| crystal | space group | system | theory | remark | result |
|---|---|---|---|---|---|
| Y₂TaN₃O | Immm, no. 71 | - | hybrid DFT (HSE06) | - | energy of formation -1.82 eV per atom |
| RuZrVN₂ | R3m, no. 160 | on the lattice of RuZrNbN2 | DFT (LDA) | - | density of states within about 0.2 eV of the Fermi level 0.660 states/eV per atom; spin polarisation near the Fermi level 5.06 %; largest spin moment on one atom 0.993 μB |
| TbCuAs₂ | P4/nmm, no. 129 | +0.75% biaxial strain in the (001) plane | DFT-PBEsol | - | net moment 1.51 μB per atom |
| Co₂GaGe | Fm3̄m, no. 225 | - | SCAN+rVV10 | - | density of states within about 0.2 eV of the Fermi level 0.325 states/eV per atom; mean Fermi velocity 6.205 10⁵ m/s; spin polarisation near the Fermi level 18.18 %; largest spin moment on one atom 0.824 μB |
| ordered ZrSi₁.₂₅Ge₀.₇₅ | Cm, no. 8 | - | DFT-PBEsol | - | density of states within about 0.4 eV of the Fermi level 0.297 states/eV per atom |
| PtTlSe | C2/m | - | optB86b-vdW | - | density of states within about 0.2 eV of the Fermi level 0.177 states/eV per atom |
| Ca₂MgPd₄Al₃ | P4̄m2, no. 115 | - | DFT (LDA) | - | calculated band gap 0.00 eV |
| LaMnRuP₂ | I4̄m2, no. 119 | - | SevenNet-l3i5 (machine-learned potential) | - | volume 17.1 Å³ per atom |
| Y₃PdNiCuSi₃ | P6̄, no. 174 | - | DFT (r2SCAN) | - | volume 17.7 Å³ per atom |
| Si2C3 | R3m | - | GFN1-xTB (tight binding) | doubtful: it relaxed to a cell whose proportions differ from the given one's by over 8% | density of states within about 0.2 eV of the Fermi level 0.113 states/eV per atom |
| MoWGe2Si2 | C2/m | at 2.5 GPa | DFT (r2SCAN) | - | density of states within about 0.2 eV of the Fermi level 0.089 states/eV per atom |
| ordered ZnInAsSe₀.₅S₀.₅ | Pm, no. 6 | +2.25% shear strain between [100] and [010] | PET-OMat-S (machine-learned potential) | - | energy relative to the unstrained cell 0.673 meV/atom; shear stress 0.357 GPa |